{"compound": "SnSe2", "system": "sheet", "method": "r2SCAN meta-GGA", "ionization energy [eV]": 6.4}
{"compound": "GeSSe", "system": "sheet, under an in-plane biaxial strain of -0.8%", "method": "r2SCAN meta-GGA", "remark": "doubtful", "ionization energy [eV]": 5.9}
{"compound": "HfSSe", "system": "sheet, under an in-plane biaxial strain of -1%", "method": "HSE06@PBE", "ionization energy [eV]": 6.0}
{"compound": "Sb2Te3", "system": "sheet, under an in-plane biaxial strain of +3%", "method": "PBEsol+D3(BJ)", "ionization energy [eV]": 5.2}
{"compound": "Bi2Sb2SeS3Te2", "system": "sheet", "method": "revPBE", "remark": "doubtful", "ionization energy [eV]": 5.7}
{"compound": "Ga6Te3Se2S", "system": "sheet, under an in-plane biaxial strain of +3%", "method": "DFT (PBE)", "remark": "doubtful", "ionization energy [eV]": 5.6}
{"compound": "InI", "system": "sheet", "method": "HSE06 hybrid DFT", "ionization energy [eV]": 5.3}
{"compound": "CrSBr", "system": "sheet, -1.2% uniaxial strain in its plane, at right angles to a shortest lattice vector", "method": "PBEsol+U", "ionization energy [eV]": 6.4}
{"compound": "GeC", "system": "sheet, +1.6% uniaxial strain along the shortest lattice vector, other dimensions fixed", "method": "revPBE+D3(BJ)", "ionization energy [eV]": 4.7}
{"compound": "W2Se3S", "system": "sheet", "method": "HSE06@PBE", "ionization energy [eV]": 5.4}
{"compound": "ScTeCl", "system": "sheet", "method": "PW91", "ionization energy [eV]": 7.0}
{"compound": "GeSb2Te4", "system": "sheet, -1% uniaxial strain along the shortest lattice vector", "method": "RPBE", "ionization energy [eV]": 4.6}
{"compound": "SnGe5Te3Se3", "system": "sheet", "method": "HSEsol", "remark": "doubtful", "ionization energy [eV]": 4.5}
{"compound": "HfS2", "system": "sheet", "method": "PW91", "ionization energy [eV]": 6.5}
{"compound": "ZrSSe", "system": "sheet", "method": "DFT (PBEsol)", "remark": "doubtful", "ionization energy [eV]": 5.8}
{"compound": "SnS", "system": "sheet", "method": "DFT (PBE)", "ionization energy [eV]": 4.6}